DFT results

Compound	System	Method	Remark	Result
amorphous InGaZnO₄ quenched at 270 K/ps	In atom (with a share of the trapped electrons; neighbours O at 2.16, 2.22, 2.23 and 2.34 Å; nearest metal Zn at 2.61 Å; 1.88 Å from the defect) at an O vacancy holding one H (charge -1; as H on metal; the missing O was bonded to 2 In and 1 Ga; nearest metals Zn at 1.5 Å, In at 1.9 Å, Zn at 2.1 Å, Zn at 2.6 Å and Ga at 3.0 Å)	LAK ΔSCF on r2SCAN geometries	not checked against measurements; a learned potential made the glass; metals trap two of the electrons, and in HSE06 such forms are almost never as stable as charge +1; includes a lasting rearrangement of the glass; without the cell's charged background, about 0.2 eV higher per unit of positive charge	In 3d core-level binding energy shift relative to the In average in the defect-free film -0.10 eV
In₂O₃ in the amorphous state	In atom (with a share of the trapped electrons; neighbours O at 2.05, 2.07 and 2.29 Å; nearest metal In at 2.87 Å; 1.62 Å from the defect) at an O vacancy (charge 0; the missing O was bonded to 4 In; nearest metals In at 1.6 Å, In at 1.8 Å, In at 2.2 Å, In at 2.5 Å and In at 3.6 Å)	r2SCAN ΔSCF	not checked against measurements; a learned potential made the glass	In 3d core-level binding energy shift relative to the In average in the defect-free film -0.39 eV
amorphous indium gallium zinc oxide with an atomic ratio of In:Ga:Zn = 2:1:1	In atom (neighbours O at 2.09, 2.12, 2.21 and 2.23 Å; H at 1.74 Å; nearest metal Zn at 3.28 Å; 1.74 Å from the defect) at interstitial H (charge -1; as H on metal; nearest metals In at 1.7 Å, Zn at 2.3 Å, Ga at 3.0 Å, In at 3.4 Å and In at 3.4 Å)	HSE06 ΔSCF on r2SCAN geometries	not checked against measurements; a learned potential made the glass; usually not the lowest form at this charge; without the cell's charged background, about 0.2 eV higher per unit of positive charge	In 3d core-level binding energy shift relative to the In average in the defect-free film -0.57 eV
bilayer of a-Al₂O₃ on top of a-In₃GaZn₂O₈	In atom (bonded to 4 O at 2.03 to 2.17 Å; 4.4 Å into the amorphous In3GaZn2O8 from the interface) in a stack	HSE06 ΔSCF	atoms' shifts narrowly missed their lab check; one small model of the interface	indium 3d binding energy minus its average over the interior of the amorphous In₃GaZn₂O₈ layer 0.65 eV